Simulation summary

amorphous InGaZnO₄, O atom (bonded to 1 In, 1 Ga and 2 Zn; 2.79 Å from the defect) at an O vacancy (charge 0; the missing O was bonded to 2 In and 2 Ga; nearest metals In at 1.6 Å, Ga at 2.0 Å, Ga at 2.4 Å, In at 2.6 Å and Zn at 2.9 Å) / DFT-r2SCAN (remark: not checked against measurements; a learned potential made the glass; with the core hole its sign may differ) / initial-state ΔBE(O 1s) vs. the O mean in the defect-free film -0.47 eV / O 1s binding energy shift without final-state effects, relative to the same atom in the absence of the defect 0.26 eV